DFT results

Calculations on neutral antisite Ti on the Hf sublattice (site 1 of 3) in tetragonal Hf4Ti2SiGeO16 in P-4m2 (24-atom host supercell) with PBE0 yield a theoretical largest gap near E_F of 4.783 eV and a theoretical electronic gap between occupied and empty levels of 4.783 eV.